DFT results

Calculations on a vacuum-separated HfO₂ (1̄11) slab containing 6 cation layers and constructed from the monoclinic structure (space group P21/c) (bare, doped with 1 Ce for Hf per 44 Å² cell, dopants in the second cation layer) with LDA on r²SCAN+rVV10 geometries (remark: the same calculation in r2SCAN+rVV10 missed its lab check) yield a segregation energy from the film's middle (negative if favorable) of -0.010 eV per Ce.